Task: estimate the r2SCAN result for the (110) tetragonal AlF₅K₂ surface [P4/mmm] (terminated by a half-occupied layer of K, with F beneath, from the bulk band edges).
Answer: electron affinity -1.50 eV

Task: estimate the r2SCAN with HSE06 band edges result for a Tl vacancy in orthorhombic AlO₄SiTl [Pnma] (in the growth that favours it most) (remark: further charges may be stable).
Answer: E_f(q = 0, EF = E_VBM) 1.93 eV and E_f(q = -1, EF = E_VBM) 3.22 eV

Task: estimate the r2SCAN+U result for the (010) surface of Sr2VO(PO4)2 [Cc] (ending in 2 O over Sr and P, from the bulk band edges).
Answer: IP 5.66 eV

Q: What does r2SCAN+rVV10 with HSE06 band edges give for Nb on Mo's site in 2H-MoSeS [P63mc] (in the growth that favours it most)?
A: The E_f(q = 0, EF = E_VBM) is 0.37 eV and the E_f(q = -1, EF = E_VBM) is 0.45 eV.

Task: estimate the r2SCAN result for the (112̄1) hexagonal OSc₃ surface [P6₃/mcm] (terminated by a half-occupied layer of O, with Sc beneath).
Answer: vertical relaxation of surface oxygen (negative towards the centre of the slab) -1.66 Å

Task: estimate the r2SCAN result for the (11-20) surface of Fe6Ga2B [P-62m] (ending in Fe over 2 Fe and Ga2B).
Answer: work function φ 4.54 eV

Task: estimate the r2SCAN result for a configurationally random alloy of ScMn₀.₇₂₂Ag₀.₂₇₈Ge [P6̄2m].
Answer: formation energy per atom -0.65 eV/atom

Q: What does r2SCAN with HSE06 band edges give for an Al interstitial in monoclinic AlNbO₄ (in the growth that favours it most)?
A: The E_f(q = +3, EF = E_VBM) is -7.39 eV, the E_f(q = +2, EF = E_VBM) is -3.87 eV, the E_f(q = +1, EF = E_VBM) is -0.22 eV, the E_f(q = 0, EF = E_VBM) is 3.95 eV and the E_f(q = -1, EF = E_VBM) is 9.53 eV.